DFT results

Crystal & Space group & Case & Functional & Remark & Work function [eV] \\
\hline
Mg$_3$PdZn(001) surface & No. 12 & 11.3-Å-thick slab & r2SCAN meta-GGA & - & 3.71 \\
Mg$_4$In$_3$Ga$_2$(110) surface & No. 12 & 8.0-Å-thick slab & HSE06 hybrid DFT & doubtful: the cells may differ in a second way, such as a distortion that only some of them made, so their differences needn't come from the stated change & 4.02 \\
TaRh$_2$Al & - & film, in (110) orientation,, approximately 10 Å thick, with Ga on the outermost Al sites & r2SCAN meta-GGA & - & 4.61 \\
IrCu$_3$(100) surface & No. 129 & 4.0-Å-thick slab & DFT (PBEsol) & - & 4.73 \\
Zr$_6$CO$_2$(10$\bar{1}$0) surface & No. 162 & 9.7-Å-thick slab & DFT-LDA & - & 3.31 \\
BaAuIn$_2$Si(100) surface & No. 107 & 6.9-Å-thick slab & DFT (PBEsol) & - & 3.67 \\
Nb$_2$C & - & film, in (010) orientation,, approximately 8 Å thick, with Zr on the outermost Nb sites & DFT (PBEsol) & - & 3.05 \\
Mn$_2$RuSn(110) surface & No. 216 & 4.3-Å-thick slab & DFT (PBEsol) & - & 4.37 \\
YIrZn(100) surface & No. 63 & 6.2-Å-thick slab & r2SCAN+SOC & - & 3.56 \\
Ti$_5$Nb(010) surface & No. 38 & 6.5-Å-thick slab & HSE06 hybrid DFT & - & 3.34 \\
Cu6InSn & P-6m2 & (11-20) surface, 8.1 Å film & DFT (PBEsol) & - & 4.44 \\
CaMgAu$_2$(11$\bar{2}$0) surface & No. 166 & 4.7-Å-thick slab & mBEEF & - & 3.11 \\